HSE06 on r²SCAN geometries gives an In atom (with a share of the trapped electrons; neighbours O at 2.13, 2.16, 2.24 and 2.28 Å; nearest metal Zn at 2.85 Å; 1.81 Å from the defect) at an O vacancy (charge 0; the missing O was bonded to 3 In and 1 Zn; nearest metals In at 1.8 Å, Zn at 2.1 Å, In at 2.3 Å, In at 2.3 Å and Ga at 3.3 Å) in amorphous mixed oxide of indium, gallium and zinc in the atomic proportions 2:1:1 (remark: such values missed their lab check, which had only other elements; a learned potential made the glass) a ¹¹⁵In quadrupole coupling C_Q (eQV_zz/h) of -360 MHz and an electric field gradient asymmetry parameter of 0.43. HSE06 on r²SCAN geometries predicts that an In atom (bonded to 6 O; 3.54 Å from the defect) at an O vacancy holding two H (charge +2; as one H on metal and a hydroxyl; the missing O was bonded to 2 In and 1 Ga; nearest metals Ga at 1.8 Å, In at 2.3 Å, In at 2.9 Å, In at 3.7 Å and Ga at 3.7 Å) in amorphous In-Ga oxide (In:Ga = 1:1) (remark: such values missed their lab check, which had only other elements; a learned potential made the glass) has a ¹¹⁵In quadrupole coupling C_Q (eQV_zz/h) of 183 MHz. LAK on r²SCAN geometries predicts that an In atom (bonded to 6 O; to 5 O without the defect; 3.77 Å from the defect) at an O vacancy holding one H (charge -1; as H on metal; the missing O was bonded to 2 In and 2 Zn; nearest metals Zn at 1.7 Å, In at 2.2 Å, Zn at 2.3 Å, In at 2.6 Å and Zn at 3.7 Å) in amorphous mixed oxide of indium, gallium and zinc in the atomic proportions 3:1:1 (remark: such values missed their lab check, which had only other elements; a learned potential made the glass; it may ionize in a larger cell; metals trap two of the electrons, and in HSE06 such forms are almost never as stable as charge +1) has a ¹¹⁵In quadrupole coupling C_Q (eQV_zz/h) of 243 MHz. LAK on r²SCAN geometries predicts that an In atom (bonded to 6 O; 2.49 Å from the defect) at interstitial H (charge +1; as a hydroxyl; nearest metals In at 2.5 Å, In at 2.6 Å, Zn at 2.6 Å, In at 2.7 Å and Zn at 2.7 Å) in amorphous mixed oxide of indium, gallium and zinc in the atomic proportions 5:1:3 (remark: such values missed their lab check, which had only other elements; a learned potential made the glass) has a ¹¹⁵In quadrupole coupling C_Q (eQV_zz/h) of 203 MHz. HSE06 on r²SCAN geometries gives an In atom (bonded to 6 O; 3.76 Å from the defect) at an O vacancy holding one H (charge +1; as H on metal; the missing O was bonded to 1 In and 3 Zn; nearest metals Zn at 2.1 Å, Zn at 2.2 Å, Zn at 2.4 Å, In at 2.4 Å and Zn at 3.1 Å) in amorphous indium-zinc oxide (1:5 In:Zn) (remark: such values missed their lab check, which had only other elements; a learned potential made the glass) a ¹¹⁵In quadrupole coupling C_Q (eQV_zz/h) of -249 MHz. LAK on r²SCAN geometries predicts that an In atom (with a share of the trapped electrons; neighbours O at 2.08, 2.18, 2.24 and 2.50 Å; nearest metal In at 2.88 Å; 1.33 Å from the defect) at an O vacancy (charge 0; the missing O was bonded to 3 In; nearest metals In at 1.3 Å, In at 1.7 Å, In at 3.4 Å, Zn at 3.5 Å and In at 3.5 Å) in amorphous indium-zinc oxide (2:1 In:Zn) (remark: such values missed their lab check, which had only other elements; a learned potential made the glass; the structure isn't a minimum in HSE06; it may ionize in a larger cell; includes a lasting rearrangement of the glass) has a ¹¹⁵In quadrupole coupling C_Q (eQV_zz/h) of -262 MHz and an electric field gradient asymmetry parameter of 0.37. LAK on r²SCAN geometries gives an In atom (bonded to 5 O at 2.05 to 2.24 Å) in amorphous mixed oxide of indium, gallium and zinc in the atomic proportions 3:2:1 (defect-free, quenched sample 4) (remark: such values missed their lab check, which had only other elements; a learned potential made the glass) a ¹¹⁵In quadrupole coupling C_Q (eQV_zz/h) of 274 MHz. LAK on r²SCAN geometries gives an In atom (bonded to 5 O; 2.58 Å from the defect) at an O vacancy holding one H (charge +1; as H on metal; the missing O was bonded to 1 In and 2 Ga; nearest metals Ga at 1.7 Å, In at 2.7 Å, Ga at 2.9 Å, Ga at 3.0 Å and Zn at 3.1 Å) in amorphous mixed oxide of indium, gallium and zinc in the atomic proportions 1:2:1 (remark: such values missed their lab check, which had only other elements; a learned potential made the glass) a ¹¹⁵In quadrupole coupling C_Q (eQV_zz/h) of 311 MHz.